First-principles data

1. hydrogenated amorphous silicon-carbon alloy (a-SiC:H) with 42 at.% H (model composition Si40C44H60), one H2O molecule: transition-state theory on rev-vdW-DF2 on r2SCAN+rVV10 geometries (remark: not checked against measurements; the glass is a bond-switching model; may hold only below about 10^5 Pa; uncertain by an order of magnitude or more; a real film may be far more permeable; in some cells a lower path may be missing, or what the saddle joins is unconfirmed, or the barrier is only a lower bound for its path) median log10 gas permeability over 5 cells (mol·m⁻¹·s⁻¹·Pa⁻¹, dilute limit, 25 °C) -34.9